DFT results

Rb3Bi3Te2SSe3 in #8 was studied in HSE, where its cell volume per atom equals 34 Å³/atom. Within r2SCAN+D4, HgZn4S5 in #119 is found to have an electron effective mass of 0.19 mₑ. AgGeSb in #186 was studied in r²SCAN, where its crystallographic density Dx equals 7.118 g/cm^3, its nearest-neighbor distance averaged over all atoms equals 2.792 angstrom, its length of lattice vector a equals 4.067 angstrom, its lattice parameter c equals 9.843 angstrom and its mean distance d_avg of the 7 nearest atoms from the Ag site equals 2.937 angstrom. Ba2ScAuO6 in #225 was studied in GGA-PBEsol, where its calculated Eg^dir equals 1.421 eV. Within r²SCAN, MgHfIr2 in #225 is found to have a N(E) within ~0.2 eV of EF of 0.065 states/eV per atom. HfTiSe2Te2 in P3m1 (-2% biaxial strain in the (0001) plane) was studied in r2SCAN+rVV10, where its lowest q = 0 optical phonon frequency ν_opt (minus sign if imaginary) equals 22.13 cm⁻¹. Within r²SCAN, Nb4Ta3TiSi4 in #12 is found to have a crystallographic density Dx of 9.042 g/cm^3, a nearest-neighbor distance averaged over all atoms of 2.637 angstrom, a length of lattice vector a of 5.272 angstrom, a unit cell dimension b of 14.21 angstrom, a lattice parameter c of 5.271 angstrom and a cell angle beta (conventional cell) of 92.08 degrees. Within GGA-PBEsol, GaB4As3PSb in #1 (-2.4% uniaxial strain along [100]) is found to have a cell volume per atom of 15 Å³/atom. Within HSE, TaCr2Mn in #216 is found to have a N(E) within ~0.2 eV of EF of 0.298 states/eV per atom and a mean Fermi velocity ⟨vF⟩ of 3.279 10⁵ m/s. Within BEEF-vdW, ScTiZn in #129 is found to have a cell volume per atom of 19 Å³/atom. Within PBEsol+SOC, Hf4N in Pm-3m is found to have a cell volume per atom of 18 Å³/atom. zinc-blende CdS in F-43m (+1% uniaxial strain along [001]) was studied in r²SCAN, where its crystallographic density Dx equals 4.719 g/cm^3, its nearest-neighbor distance averaged over all atoms equals 2.546 angstrom, its shortest Cd–X distance (X in the first shell) equals 2.546 angstrom, its maximum first-shell Cd–neighbour separation r_max equals 2.546 angstrom and its mean transverse strain ε_trans equals -0.428 %. When unstrained CdS (cubic, F-43m) is measured, the density is 4.82 g/cm³. BaSrPdAg in #38 (-2% biaxial strain in the (001) plane) was studied in vdW-DF-cx, where its cell volume per atom equals 29 Å³/atom. Within GGA-PBEsol, Li2CdSnS3Se in #8 is found to have a static relative permittivity of 9. Within HISS, Nb2Ru in #69 is found to have a N(E) within ~0.4 eV of EF of 0.551 states/eV per atom and a maximum zone-centre vibrational frequency of the computational cell of 300.5 cm⁻¹. Na2HgSe2 in I4/mmm (+1.6% biaxial strain in the (001) plane, other dimensions held) was studied in r²SCAN, where its energy difference ΔE with respect to the unstrained lattice equals 2.356 meV atom⁻¹ and its half-trace of the in-plane stress tensor (compression negative) equals 0.765 GPa. HfCr5Ga2 in #115 was studied in r²SCAN, where its N(E) within ~0.2 eV of EF equals 0.747 states/eV per atom. Within r²SCAN, Ga3AlPAs3 in #25 (remark: without LO-TO splitting) is found to have a highest phonon wavenumber at q = 0 (without LO–TO splitting) of 418 cm⁻¹. Within SevenNet-0+D3(BJ) (machine-learned potential), HfZr3Br8 in #160 is found to have a bulk modulus B0 of 25 GPa. Mg3BN3 in P63/m was studied in MACE-MPA-0 (machine-learned potential), where its Debye temperature (elastic) equals 784.3 K. Within MACE-MPA-0 (machine-learned potential), CuAl3As2Se2 in P-4m2 is found to have a lowest q = 0 optical phonon frequency ν_opt (minus sign if imaginary) of 51.95 cm⁻¹. Ag5Sn in #5 (-3% biaxial strain in the (100) plane, other dimensions held) was studied in GGA-PBEsol (remark: without LO-TO splitting), where its highest phonon wavenumber at q = 0 (without LO–TO splitting) equals 196 cm⁻¹. CaAg2Te2 in #164 was studied in r²SCAN, where its length of lattice vector a equals 4.586 angstrom, its lattice parameter c equals 7.587 angstrom, its crystallographic density Dx equals 6.142 g/cm^3 and its nearest-neighbor distance averaged over all atoms equals 2.915 angstrom. paramontroseite vanadium(IV) oxide (+2% biaxial strain in the (001) plane, other dimensions held) was studied in optPBE-vdW, where its magnetic moment per atom equals 0.3 μ_B/atom. Ta2Si3C5 in P3m1 was studied in GGA-PBEsol (remark: without LO-TO splitting), where its highest phonon wavenumber at q = 0 (without LO–TO splitting) equals 797 cm⁻¹. GaAl3P3As in #6 was studied in PET-OMAD-S (machine-learned potential), where its cell volume per atom equals 21 Å³/atom. Within r²SCAN, Hf2CrMn3 in R-3m (+1.5% uniaxial strain along [1-100]) (remark: doubtful) is found to have a length of lattice vector a of 5.246 angstrom, a lattice parameter c of 11.97 angstrom, a crystallographic density Dx of 10.10 g/cm^3, a nearest-neighbor distance averaged over all atoms of 2.638 angstrom, a shortest Hf–X distance (X in the first shell) of 2.914 angstrom and a maximum first-shell Hf–neighbour separation r_max of 3.201 angstrom. Within optPBE-vdW, HfTa2Mo3C6 in #123 is found to have a N(E) within ~0.4 eV of EF of 0.479 states/eV per atom. Ba2AlInO5 in #42 was studied in HSE, where its calculated band gap Eg equals 3.3 eV. Within WC, Mg2Au4Se3S5 in #1 is found to have a formation energy referenced to the I41/a phases of MgAu2Se4 and MgAu2S4 of 5.409 meV atom⁻¹. Within HISS, LiPd2In in #225 is found to have a calculated band gap Eg of 0.0 eV. Within PET-MAD-S 1.6 (machine-learned potential), AgZn2Ga in #160 is found to have a ΔEf of 0.0 eV/atom.